{"formula": "bare W(110)", "case": "reaction Hf(NMe2)4 → C8H23HfN4* + H* (by C-H scission; Hf(NMe2)4 = tetrakis(dimethylamido)hafnium) at a full inhibitor layer of acetone (bound by acetone → C3H5O* + ½ H2; 4.7 per nm²), less one molecule per cell,, 1.48 nm² cell, gas at 10 Pa", "xc": "transition-state theory on r2SCAN+rVV10", "remark": "not checked against measurements; with estimated vibrations", "activation energy for reaction out of the adsorbed state from the Arrhenius equation at 250 °C [eV]": 0.59, "log10 of the pre-exponential factor for the reaction from the adsorbed state in s⁻¹ at 250 °C": 8.5, "base-10 logarithm of the unimolecular rate constant from the adsorbed state in s⁻¹ at 250 °C": 2.8, "log10(k_rev/s⁻¹) at 250 °C": 6.6, "log10 of the reaction probability at 250 °C": -8.2}
{"formula": "AlN(0001) with 3/4 ML NH₂ and 1/4 ML NH₃ on the top-layer Al atoms", "case": "reaction N-H* + Si(nPr)(OMe)3 → N-Si(nPr)(OMe)2* + MeOH (Si(nPr)(OMe)3 = trimethoxy(propyl)silane), 1.00 nm² surface unit cell, gas-phase pressure of 10 Pa", "xc": "transition-state theory on optB88-vdW//r2SCAN+rVV10", "remark": "r2SCAN+rVV10 missed its lab check on sticking probabilities; a higher saddle may lie on the way; an unconfirmed saddle; from a constrained structure, not a true saddle; the polar slab has an unscreened field", "log10(r_net / s⁻¹) per site at 150 °C, competing reactions neglected": -18.6, "log10(r_net / s⁻¹) per site at 250 °C, competing reactions neglected": -16.1, "log10(r_net / s⁻¹) per site at 350 °C, competing reactions neglected": -14.3, "log10(r_net / s⁻¹) per site at 450 °C, competing reactions neglected": -13.1}
{"formula": "unpassivated (111)-oriented CoSi₂ with a terminal Si-Co-Si trilayer", "case": "reaction MoCl5 → MoCl4* + Cl* at a full inhibitor layer of (dimethylamino)trimethylsilane (bound by SiMe3(NMe2) → SiC5H14N* + H*; 2.7 per nm²), less one molecule per cell,, surface cell area 1.10 nm²", "xc": "rev-vdW-DF2//r2SCAN+rVV10", "remark": "not checked against measurements; from a constrained structure, not a true saddle", "ΔE‡ relative to the separated reactants [eV]": -2.08, "transition-state destabilization by the inhibitor (positive if raised), inhibited minus uninhibited surface at their respective best sites [eV]": 0.28}
{"formula": "wurtzite CoO(0001) with 5.7 bridging OH per nm² (a model of cobalt's native oxide)", "case": "reaction Ru(tmm)(CO)3 → C7H5O3Ru* + H* (by C-H scission, and then H2O leaves to the gas; Ru(tmm)(CO)3 = tricarbonyl(trimethylenemethane)ruthenium) at a full inhibitor layer of ethanol (bound by EtOH + OH* → C2H5O* + H2O; 5.7 per nm²), less one molecule per cell,, 1.40 nm² cell", "xc": "HSE06-D3(BJ)//r2SCAN+rVV10", "remark": "not checked against measurements; other bonds change too; the inhibitors move aside, over an unknown barrier", "ΔE, separated reactants → adsorbed products [eV]": 0.76, "reaction energy to the fully separated products, referenced to the separated reactants [eV]": 2.10}